* cubic spinel CdIn2O4: MACE-MPA-0+D3(BJ) (machine-learned potential) shear modulus (Hill average) 43.85 GPa, Young's modulus (Hill average) 118.5 GPa, elastic constant C11 169.4 GPa, elastic constant C12 115.1 GPa, elastic constant C44 60.46 GPa
* Al2AsSb in Cm: DFT (PBE) shear modulus (Hill average) 33.19 GPa, Young's modulus (Hill average) 83.17 GPa
* Ni2GeSi in P2_1/m: SevenNet-l3i5 (machine-learned potential) shear modulus (Hill average) 45.65 GPa, Young's modulus (Hill average) 125.2 GPa, Poisson's ratio (Hill average) 0.372
* Cd2Zn3S4Se in R3m: PET-MAD-S 1.6 (machine-learned potential) shear modulus (Hill average) 23.29 GPa, Young's modulus (Hill average) 62.33 GPa, elastic constant C11 99.34 GPa, elastic constant C12 45.98 GPa, elastic constant C13 42.10 GPa, elastic constant C33 120.9 GPa
* Au3Y3Se5S in R3: PET-OMat-S (machine-learned potential) shear modulus (Hill average) 11.16 GPa, Young's modulus (Hill average) 30.08 GPa, highest zone-centre vibration of the computed cell 276.7 cm⁻¹, energy of mixing from AuYS2 and AuYSe2 in the P3m1 structure -16.30 meV/atom, Poisson's ratio (Hill average) 0.348, longitudinal speed of sound in a polycrystal 2.714 km/s
* YHfZrTi in Cm: PET-OMat-S (machine-learned potential) shear modulus (Hill average) 38.73 GPa, Young's modulus (Hill average) 98.10 GPa, highest zone-centre vibration of the computed cell 202.4 cm⁻¹, energy of mixing from YHfZr2 and YHfTi2 in the Pmm2 structure 3.043 meV/atom
* antiperovskite Ca3PbO: DFT-LDA (remark: doubtful) shear modulus (Hill average) 52.30 GPa, Young's modulus (Hill average) 123.9 GPa, elastic constant C11 125.6 GPa, elastic constant C12 35.52 GPa, elastic constant C44 57.78 GPa, Poisson's ratio (Hill average) 0.185
* HgZnS2 in Cm: DFT (PBEsol) shear modulus (Hill average) 18.98 GPa, Young's modulus (Hill average) 52.23 GPa, Poisson's ratio (Hill average) 0.376
* GaAl2As3 in Imm2: MACE-MPA-0+D3(BJ) (machine-learned potential) shear modulus (Hill average) 35.70 GPa, Young's modulus (Hill average) 93.85 GPa
* YAlO3 in R32: DFT (PBEsol) shear modulus (Hill average) 78.44 GPa, Young's modulus (Hill average) 205.8 GPa, elastic constant C11 323.7 GPa, elastic constant C12 154.6 GPa
* SnSi5C6 in P3m1: DFT (PBE) shear modulus (Hill average) 161.1 GPa, Young's modulus (Hill average) 377.2 GPa, elastic constant C11 423.3 GPa, elastic constant C12 93.89 GPa
* GaAlNP in P3m1: SevenNet-0 (machine-learned potential) shear modulus (Hill average) 31.83 GPa, Young's modulus (Hill average) 85.28 GPa, elastic constant C11 116.8 GPa, elastic constant C12 67.22 GPa, elastic constant C13 67.18 GPa, elastic constant C33 172.1 GPa